DFT results

When gaseous TiCl(NH2) (name: amidochlorotitanium) is calculated with ωB97M-V without VV10//ωB97X-D3(BJ), the electric dipole moment is 3.55 D.
We ran PBE0-D3(BJ) on gaseous VEt4 and found that its electric dipole moment is 0.01 D, its HOMO level is -6.05 eV, its calculated E_LUMO − E_HOMO is 4.31 eV, its zero-point vibrational correction is 664.3 kJ/mol, its S° at T = 298 K is 533 J/(mol K) and its harmonic vibrational frequency of the most intense IR band is 3022 cm^-1.